Calculated properties

| crystal | symmetry | system | method | result |
|---|---|---|---|---|
| Ru₇Rh₂Ni | #156 | -4.5% biaxial (0001) strain at constant perpendicular cell length | r2SCAN meta-GGA | electronic density of states near the Fermi level (within about 0.2 eV) 0.854 states/eV per atom; E_strain 147.1 meV atom⁻¹; direction-averaged in-plane stress σip (positive for tension) -44.81 GPa |
| Sc₅SiTe₄ | #87 | - | DFT-LDA | electronic density of states near the Fermi level (within about 0.2 eV) 0.628 states/eV per atom |
| LaAu₂Li₂ | #139 | - | r2SCAN meta-GGA | electronic density of states near the Fermi level (within about 0.2 eV) 0.454 states/eV per atom; polycrystalline shear modulus in the Voigt-Reuss-Hill approximation 19.57 GPa; Young's modulus E in the Hill approximation 52.18 GPa; elastic stiffness c11 74.23 GPa; elastic stiffness c12 50.76 GPa; elastic stiffness c13 37.37 GPa |
| Rh₃CuAl₄ | #47 | - | M06-SX | electronic density of states near the Fermi level (within about 0.2 eV) 0.255 states/eV per atom |